At the GAM level, cubic Rh<sub>4</sub>Zr<sub>4</sub>SbAs<sub>3</sub> in P-43m shows a computed VBM–CBM gap of 1.04 eV. At the r²SCAN level, cubic Hf-Fe-Ir-Ga compound HfFeIrGa(1 1 0) in F-43m (6.5 Å thick film) shows a computed VBM–CBM gap of 0.00 eV. According to HSE06, a (11-20) film of Ba2AuCu (about 9 Å thick, with Pt for the outermost Au) has a computed VBM–CBM gap of 0.00 eV. According to SOGGA, trigonal Fe<sub>5</sub>Ge (iron germanide) in P-3m1 has a computed VBM–CBM gap of 0.00 eV. According to r2SCAN+rVV10, tetragonal FeLaCN(1 0 0) in P4/nmm (3.6 Å thick film) has a computed VBM–CBM gap of 0.00 eV. According to HSE06, orthorhombic gadolinium monosilicide(0 1 0) in Pnma (5.8 Å thick film) has a computed VBM–CBM gap of 0.00 eV. At the PBEsol+D3 level, a two-dimensional crystal of rhombohedral InSbSeTe<sub>2</sub> in R-3m (2-layer-thick film) shows a computed VBM–CBM gap of 0.38 eV. According to HSE06, orthorhombic Sc-Ru-In compound Sc<sub>2</sub>Ru<sub>3</sub>In(1 0 0) in Cmmm (4.4 Å thick film) has a computed VBM–CBM gap of 0.00 eV. At the PBEsol level, monoclinic Ga<sub>4</sub>Al<sub>2</sub>NP<sub>3</sub>As<sub>2</sub> in Pm shows a computed VBM–CBM gap of 0.00 eV. According to PBEsol, the (001) surface of Cu2ZrSSeTe in C2/m (14.0 Å film) (remark: doubtful: the gap is so narrow that the bands may be crossed or inverted) has a computed VBM–CBM gap of 0.06 eV. At the PBEsol level, the (100) surface of FePd2Cu in I4/mmm (5.8 Å film) shows a computed VBM–CBM gap of 0.00 eV. According to HSEsol, a (1 0 1) slab of tetragonal Hf<sub>4</sub>MoGe<sub>3</sub> (hafnium molybdenum germanide) in I4/mcm (9.3 Å thick film) has a computed VBM–CBM gap of 0.00 eV.